Calculated properties

[transition-state theory on optB88-vdW//r2SCAN+rVV10] pristine tetragonal W2N(001) adopting the β-Mo2N structure, reaction Ru(EtCp)2 → C14H17Ru* + H* (by C-H scission, on the surface's metal atoms; Ru(EtCp)2 = bis(ethylcyclopentadienyl)ruthenium) at a full inhibitor layer of (dimethylamino)trimethylsilane (bound by SiMe3(NMe2) → SiC5H14N* + ½ H2; 2.0 per nm²), less one molecule per cell,, in-plane cell area 1.46 nm², pressure of the gas 10 Pa (remark: not checked against measurements; an unconfirmed saddle; assumes that the H is carried off; its electronic state is in doubt; the slab has a lower form; with estimated vibrations): base-10 logarithm of the per-site net rate in s⁻¹ at 150 °C, assuming no competing reactions = 4.2, base-10 logarithm of the per-site net rate in s⁻¹ at 250 °C, assuming no competing reactions = 3.9, base-10 logarithm of the per-site net rate in s⁻¹ at 350 °C, assuming no competing reactions = 3.1
[transition-state theory on rev-vdW-DF2//r2SCAN+rVV10] clean Ge(100)-p(2×2) with buckled dimers, reaction Ge2H6 → GeH2(GeH3)* + H*, in-plane cell area 1.28 nm², pressure of the gas 10 Pa (remark: this method missed its lab check on sticking probabilities; a lower path may exist; the product can fall back, so it assumes a further step that takes 1 s): base-10 logarithm of the per-site net rate in s⁻¹ at 150 °C, assuming no competing reactions = 0.2, base-10 logarithm of the per-site net rate in s⁻¹ at 250 °C, assuming no competing reactions = -0.3, base-10 logarithm of the per-site net rate in s⁻¹ at 350 °C, assuming no competing reactions = -2.0, base-10 logarithm of the per-site net rate in s⁻¹ at 450 °C, assuming no competing reactions = -3.4
[transition-state theory on optB88-vdW//r2SCAN+rVV10] amorphous HfO2 with 6.7 OH per nm², reaction [CHO2]* + Hf(NMe2)4 → NMe2* + [CHO2]Hf(NMe2)3* (Hf(NMe2)4 = tetrakis(dimethylamido)hafnium) at a full inhibitor layer of HCOOH (bound by HCOOH + OH* → CHO2* + H2O; 6.7 per nm²), less one molecule per cell,, 1.19 nm² cell, gas at 10 Pa (remark: not checked against measurements; from a constrained structure, not a true saddle; one patch of a glass that a learned potential made; the product can fall back, so it assumes a further step that takes 1 s; with estimated vibrations): base-10 logarithm of the per-site net rate in s⁻¹ at 250 °C, assuming no competing reactions = -4.2, base-10 logarithm of the per-site net rate in s⁻¹ at 350 °C, assuming no competing reactions = -6.9
[transition-state theory on rev-vdW-DF2//r2SCAN+rVV10] pristine TiN(100), reaction Mo(cht)(CO)3 → Mo(cht)(CO)2* + CO* (and then CO leaves to the gas; Mo(cht)(CO)3 = tricarbonyl(cycloheptatriene)molybdenum) at a full inhibitor layer of acetylacetone (enol) (bound by Hacac → C5H7O2* + ½ H2; 3.4 per nm²), less one molecule per cell,, in-plane cell area 1.78 nm², pressure of the gas 10 Pa (remark: not checked against measurements; a spectator ligand has slipped on or left its metal; with estimated vibrations): base-10 logarithm of the per-site net rate in s⁻¹ at 150 °C, assuming no competing reactions = -15.3, base-10 logarithm of the per-site net rate in s⁻¹ at 250 °C, assuming no competing reactions = -12.8, base-10 logarithm of the per-site net rate in s⁻¹ at 350 °C, assuming no competing reactions = -11.2